Crystal  Case  Method  Remark  Result
adsorbed SiH2OH on the Mo–Si-terminated t-MoSi2(110) surface (t = tetragonal)  -  rev-vdW-DF2  -  shortest adsorbate-surface Si-Si bond length 2.38 Å; shortest Si–Mo bond length between adsorbate and surface 2.58 Å; shortest H–Mo bond length between adsorbate and surface 1.83 Å; length of the O–H bond in the adsorbed state 0.97 Å; length of the O–Si bond in the adsorbed state 1.66 Å; r_max(Si–H), adsorbate-internal bonds 1.70 Å
SiHI on Si-terminated C54-TiSi2(111)  -  rev-vdW-DF2  -  shortest adsorbate-surface Si-Si bond length 2.52 Å; shortest Si–Ti bond length between adsorbate and surface 2.52 Å; length of the Si–H bond in the adsorbed state 1.50 Å; length of the Si–I bond in the adsorbed state 2.52 Å
SiH3SiH2 adsorbed on (111)-oriented NiSi with Ni/Si termination after predeposition of 2.6 Si atoms/nm²  supercell area of 1.16 nm²  rev-vdW-DF2  -  shortest adsorbate-surface Si-Si bond length 2.36 Å; r_max(Si–H), adsorbate-internal bonds 1.50 Å; Si–Si bond length in the adsorbate 2.35 Å
Si2Cl6 adsorbed on Si-terminated NbSi2(10-12) precovered with 3.9 CH3O per nm²  1.53 nm² cell  rev-vdW-DF2  the surface itself rearranges; the layer rearranges into a higher form than its reference, and a lower one may exist; an adsorbed state may be short-lived  shortest adsorbate-surface Si-Si bond length 2.34 Å; shortest Cl–Nb bond length between adsorbate and surface 2.64 Å; r_max(Cl–Si), adsorbate-internal bonds 2.46 Å; Si–Si bond length in the adsorbate 2.37 Å
SiHN(CH3)2 adsorbed on Si-terminated ZrSi2(021) (axes c < a < b)  -  rev-vdW-DF2  -  shortest adsorbate-surface Si-Si bond length 2.34 Å; shortest Si–Zr bond length between adsorbate and surface 2.85 Å; shortest H–Zr bond length between adsorbate and surface 2.09 Å; length of the C–N bond in the adsorbed state 1.46 Å; length of the N–Si bond in the adsorbed state 1.72 Å; length of the Si–H bond in the adsorbed state 1.60 Å
SiH2CH3 adsorbate on Mo3Si(110), Si-terminated  -  rev-vdW-DF2  -  shortest adsorbate-surface Si-Si bond length 2.42 Å; shortest Si–Mo bond length between adsorbate and surface 2.50 Å; shortest H–Mo bond length between adsorbate and surface 1.79 Å; length of the C–H bond in the adsorbed state 1.10 Å; length of the C–Si bond in the adsorbed state 1.87 Å; r_max(Si–H), adsorbate-internal bonds 1.77 Å
SiHF* on Si-terminated t-WSi2(112)  -  rev-vdW-DF2  the surface itself rearranges  shortest adsorbate-surface Si-Si bond length 2.29 Å; shortest Si–W bond length between adsorbate and surface 2.55 Å; length of the F–Si bond in the adsorbed state 1.63 Å; length of the Si–H bond in the adsorbed state 1.50 Å
SiF2CH3 adsorbate on TaSi2(10-12), Si-terminated  -  rev-vdW-DF2  -  shortest adsorbate-surface Si-Si bond length 2.37 Å; length of the C–H bond in the adsorbed state 1.10 Å; length of the C–Si bond in the adsorbed state 1.85 Å; r_max(Si–F), adsorbate-internal bonds 1.62 Å